CaCuAu$_3$Al$_8$ (space group C2/m) was studied in DFT-PBEsol, where its formation energy equals -0.34 eV per atom.
Within SCAN, RuAl$_2$ (space group I4/mmm) is found to have a formation energy of -0.85 eV per atom.
YNpSb$_2$ (space group P4/mmm) was studied in DFT (LDA) (remark: doubtful: it includes the strain energy of another functional's geometry), where its formation energy equals -0.46 eV per atom.
Within optB88-vdW, Mo$_2$SSe$_2$Te (space group P$\bar{6}$m2) (remark: doubtful: it includes the strain energy of another functional's geometry) is found to have a formation energy of -0.61 eV per atom.
Within r2SCAN+D3(BJ), Hf$_3$Ti$_4$CN$_6$ (space group R3m) is found to have a formation energy of -1.86 eV per atom.
Within DFT (r2SCAN), PbGe$_2$Se$_3$ (space group Cmcm) is found to have a formation energy of -0.16 eV per atom.
Ti$_3$Te (space group Pm$\bar{3}$n) was studied in RPA@r2SCAN, where its formation energy equals -0.33 eV per atom.
TaNb$_3$W$_5$ (space group Imm2) was studied in hybrid DFT (HSE06), where its formation energy equals -0.05 eV per atom.
Within hybrid DFT (HSE06), MgCd$_3$SSe$_3$ (space group Cm) is found to have a formation energy of -0.94 eV per atom.
Within r2SCAN+SOC, La$_3$YZn$_3$Ga (space group R3m) (remark: doubtful: it includes the strain energy of another functional's geometry) is found to have a formation energy of -0.41 eV per atom.
Within hybrid DFT (HSE06), Cl2FrI (space group #166) is found to have a formation energy of -1.19 eV per atom.
Within r2SCAN+rVV10, Pt2PdNi4 (space group R3m) (remark: doubtful: it includes the strain energy of another functional's geometry) is found to have a formation energy of 0.02 eV per atom.
Within rev-vdW-DF2, In$_2$S$_5$ (space group C2/m) is found to have a formation energy of -0.34 eV per atom.
CrMo$_3$C$_2$N$_2$ (space group P3m1) was studied in SevenNet-l3i5 (machine-learned potential), where its formation energy equals -0.22 eV per atom.
Within DFT-PBEsol, Ga4Al5InP4Sb6 (space group Cm) is found to have a formation energy of -0.18 eV per atom.
TaW$_2$SnS$_8$ (space group Cm) was studied in HSE06+D3(BJ) (remark: doubtful: it includes the strain energy of another functional's geometry), where its formation energy equals -0.80 eV per atom.